At the SCAN level, Si5C3Ge2 (#8) shows a density of states within about 0.4 eV of the Fermi energy of 0.104 states/eV per atom.